First-principles data

According to DFT-r2SCAN, hexagonal Mg3IrSn3 (P6_3/mmc, no. 194) has an atomic volume of 21.3 A^3/atom.

According to DFT-r2SCAN, tetragonal Ca2PdPt3Ga4 (P-4m2, no. 115) has an average Bader volume per Ca atom of 13.6 Å3, an average Bader volume per Pd atom of 20.4 Å3, an average Bader volume per Pt atom of 26.5 Å3 and an average Bader volume per Ga atom of 14.9 Å3.

At the DFT-r2SCAN level, orthorhombic BaAg5Al2 (Immm, no. 71) shows a bare conduction-electron plasma energy Ep of 5.10 eV, a smallest principal Drude plasma energy ħω_p of 3.68 eV, an energy of the lowest plasmon mode of 8.06 eV, a plasmonic FOM (−Re ε/Im ε) at 633 nm of 1.5, an opaque-surface solar absorptance α_sol of 25 % and a daylight transmission at 10 nm thickness of 40 %.

According to DFT-r2SCAN, tetragonal ScZr3Sb2 (I4mm, no. 107) has a mean Bader charge on scandium atoms of 1.45 e, a mean Bader charge on zirconium atoms of 0.78 e and a mean Bader charge on antimony atoms of -1.90 e.

According to DFT-r2SCAN, Pd5Zn2 (C2/c) has a mean Bader charge on palladium atoms of -0.21 e and a mean Bader charge on zinc atoms of 0.54 e.

According to r2SCAN+U, monoclinic Na4AlV3O8 (C2/m, no. 12) (remark: Some of its fitted couplings may be false, so none of these values can be relied on) has a magnetic ordering (Curie) temperature of 47 K, a mean-field critical temperature of 117 K, a Weiss constant θ of -39 K and a magnon bandwidth of 54 meV.

At the DFT-r2SCAN level, orthorhombic Cs2Li3GaO4 (Ibam, no. 72) shows an occupation n_5p per Cs atom of 5.9, a DOS-weighted average of E − E_VBM over occupied Cs 5p states of -7.52 eV, an occupation n_4s per Ga atom of 0.5, a DOS-weighted average of E − E_VBM over occupied Ga 4s states of -4.26 eV, an occupation n_4p per Ga atom of 0.9 and a DOS-weighted average of E − E_VBM over occupied Ga 4p states of -2.25 eV.

At the r2SCAN+rVV10 level, orthorhombic Pb3Se2S (Immm, no. 71) shows a mean Bader charge on lead atoms of 0.98 e, a mean Bader charge on selenium atoms of -0.95 e and a mean Bader charge on sulfur atoms of -1.05 e.

At the DFT-r2SCAN level, orthorhombic Sr3Al4 (Cmcm, no. 63) shows a σ_abs/V for a small spherical nanoparticle in water at λ = 400–700 nm of 23 μm²/μm³ and a σ_abs/V for a small spherical nanoparticle in water at λ = 700–1350 nm of 5.6 μm²/μm³.

At the DFT-r2SCAN level, monoclinic La2Co2Ge (C2/c, no. 15) shows a formation energy from the elements of -0.28 eV atom⁻¹.

At the r2SCAN + spin-orbit coupling level, monoclinic Tl2LaP2S7 (C2/m, no. 12) shows a SOC-induced valence-band spin splitting of 0.00 meV, a valence-band spin-splitting coefficient α of 0.00 eV Å, a conduction-electron spin splitting of 0.00 meV and a spin-splitting parameter α of the conduction band of 0.00 eV Å.

According to DFT-r2SCAN, monoclinic ScZrSe3 (C2/m, no. 12) has a σ_abs/V for a small spherical nanoparticle in water at λ = 400–700 nm of 8.4 μm²/μm³ and a σ_abs/V for a small spherical nanoparticle in water at λ = 700–1350 nm of 12 μm²/μm³.

At the DFT-r2SCAN level, monoclinic CaZn2Sn2 (P2_1/m, no. 11) shows an ε2 at 0.5 eV excluding the intraband (Drude) term of 39, an ε2 at 0.75 eV excluding the intraband (Drude) term of 20, an ε2 at 1 eV excluding the intraband (Drude) term of 17, an ε2 at 1.25 eV excluding the intraband (Drude) term of 18, an ε2 at 1.5 eV excluding the intraband (Drude) term of 24 and an ε2 at 2 eV excluding the intraband (Drude) term of 25.

According to r2SCAN+rVV10 shifted to the HSE06 gap, orthorhombic FrAuPaTe3 (Cmcm, no. 63) has a refractive index na at 589 nm of 3.04, a RI at 589 nm (along b) of 2.73 and a c-axis refractive index at 589 nm of 2.95.

At the DFT-r2SCAN level, orthorhombic BaNiGa3 (Cmcm, no. 63) shows a G of 29.5 GPa, a Young's modulus E of 76.0 GPa, a transverse contraction ratio of 0.29, a crystal density of 6.44 g/cc, a modulus of hydrostatic compression of 58.0 GPa and an AU of 0.43.

According to DFT-r2SCAN, NiPd2 (C2/m) has a (ρλ)_max (worst transport axis) of 14.7 ×10⁻¹⁶ Ω m² and a current spin polarization of 35 %.

At the DFT-r2SCAN level, hexagonal Sc3NiRu2Ga3 (P-62m, no. 189) shows an occupation n_3d per Sc atom of 1.8, a normalized first moment of the occupied Sc 3d projected density of states about EF of -2.08 eV, an occupation n_3d per Ni atom of 8.9, a normalized first moment of the occupied Ni 3d projected density of states about EF of -1.99 eV, an occupation n_4d per Ru atom of 7.6 and a normalized first moment of the occupied Ru 4d projected density of states about EF of -2.06 eV.

According to DFT-r2SCAN, tetragonal NiRh2InC (P4/mmm, no. 123) has a Vzz(Ni) of 2.97 ×10²¹ V/m², an asymmetry parameter of the electric field gradient at Ni of 0.00, a magnitude of the Ni quadrupole coupling constant of 11.6 MHz, a max. NQR freq. (Ni) of 5.82 MHz, a Vzz(Rh) of 1.59 ×10²¹ V/m² and an asymmetry parameter of the electric field gradient at Rh of 0.18.

At the r2SCAN+rVV10 level, TlGeIBr2 (Cm) shows an effective mass mn* for electrons 4° away from the c axis of 0.073 mₑ, an effective electron mass at 4° to the a* axis of 0.98 mₑ and an electron m* (∥ b) of 1.1 mₑ.

According to DFT-r2SCAN, monoclinic AgMg5S6 (C2/m, no. 12) has a bare conduction-electron plasma energy Ep of 1.65 eV, a smallest principal Drude plasma energy ħω_p of 0.73 eV, an energy of the lowest plasmon mode of 18.17 eV, an opaque-surface solar absorptance α_sol of 80 %, a daylight transmission at 10 nm thickness of 88 % and a width of the hyperbolic region of 0.26 eV.

According to DFT-r2SCAN, Cs3AgCd2F9 (P-3m1) has a magnetization M of 0.07 μB per atom.

According to DFT-HSE06, rhombohedral Al2(CN2)3 (R-3c, no. 167) has a calculated minimum vertical gap between the valence and conduction bands of 4.21 eV and a calculated fundamental gap including spin–orbit effects of 4.18 eV.

According to DFT-r2SCAN, rhombohedral Sc2Ni9In (R-3m, no. 166) has an atomic volume of 12.9 A^3/atom.

According to DFT-r2SCAN, Sn-119 Moessbauer spectrometry of cubic Y12Co6Sn (Im-3, no. 204) has a Sn isomer shift relative to CaSnO3 or SnO2 of 1.67 mm/s and a QS(Sn) of 0.00 mm/s.